DFT results

CuFePd₂ (space group No. 123), ε_[001] = -0.75%, uniaxial
functional: optPBE-vdW
density of states within about 0.2 eV of the Fermi level: 0.723 states/eV per atom
mean Fermi velocity: 4.157 10⁵ m/s
spin polarisation near the Fermi level: -58.86 %
largest spin moment on one atom: 3.018 μB
energy relative to the unstrained cell: 0.163 meV/atom
uniaxial stress, positive in tension: -0.375 GPa

Au₂B₂Ba (space group No. 139)
functional: HSE06
density of states within about 0.2 eV of the Fermi level: 0.278 states/eV per atom

BaGa₂In₂ (space group No. 139)
functional: HSE06
density of states within about 0.2 eV of the Fermi level: 0.216 states/eV per atom

Ga₄InP₄Sb (space group No. 8)
functional: r2SCAN
hole mass (harmonic mean over directions): 0.273 m_e
highest zone-centre vibration of the computed cell: 373.7 cm⁻¹
energy of mixing from InGa4Sb5 and InGa4P5 in the Imm2 structure: 30.10 meV/atom

MoRuZr₂ (space group No. 225)
functional: PBEsol
bulk modulus: 181 GPa

S₂Se₄Zr₃ (space group No. 146), ε_[0001] = +2%, uniaxial
functional: PET-OMat-S+D3(BJ) (machine-learned potential)
energy relative to the unstrained cell: 1.335 meV/atom
uniaxial stress, positive in tension: 0.861 GPa

InMgRbSr (space group No. 216)
functional: BEEF-vdW
formation energy: 0.06 eV/atom

C (space group Fd-3m), -1.2% biaxial strain in the (110) plane
functional: LDA
calculated band gap: 4.02 eV
measured: unstrained C (diamond, Fd-3m): band gap 5.4 eV (300 K)